First-principles data

La2NiAuC [P4/mmm] | r2SCAN | energy width ΔE of the hyperbolic window 0.00 eV | average interband contribution to Im(ε) in the 800–2500 nm range 25